Task: estimate the r2SCAN+D3(BJ) result for neutral antisite Se on the Mo sublattice in TiMoSe4 in Cm (calculated in a cell of 36 atoms).
Answer: density of states within about 0.4 eV of the Fermi level 0.412 states/eV per atom

Q: What does PET-OMAD-S (machine-learned potential) give for CuZrP2 in P4/nmm?
A: The lowest optical phonon at the zone centre (negative if imaginary) is 98.76 cm⁻¹.